DFT results

## C4H12I6O4Ta2 in No. 2
r²SCAN+D3(BJ)-ATM results
volume: 17.5 Å³/atom

## AlGa3Ge4O14 in No. 1
DFT-HSE06 results
calculated smallest direct gap: 4.897 eV

## NiPd3InSn in No. 156
DFT-r2SCAN results
density of states within about 0.2 eV of the Fermi level: 0.461 states/eV per atom

## NbW3S3Se5 in No. 156, under 1 GPa
GFN1-xTB (tight binding) results
density of states within about 0.4 eV of the Fermi level: 0.354 states/eV per atom